First-principles data

OH-terminated α-cristobalite SiO<sub>2</sub>(101) with 4.9 single Si-OH groups per nm², band of the torsion of OH bonded to Hf (the lower in wavenumber of 2 such; one mode per cell) at the reacting site after the step O-Hf(C5H5)(NMe2)(OH)* + H2O → O-Hf(C5H5)(OH)2* + HNMe2 (earlier: HfCp(NMe2)3 binds at O-H and loses NMe2 as HNMe2, then H2O replaces the grafted group's NMe2 with OH, releasing HNMe2), 1.6 nm² supercell; DFT-PBEsol (remark: not checked against measurements; the product may have lower forms; less sure, as it couples to atoms that were held; rough, from few k-points); infrared intensity (per cell, summed over both in-plane directions): 24 km/mol